DFT results

At the r2SCAN level, SrCuIn2Ge (I4mm, #107) shows a phonon-limited resistivity at 300 K of 13.6 μΩ cm. According to optB88-vdW, delta-Pd2Al3 has a volume of 16.3 Å³/atom.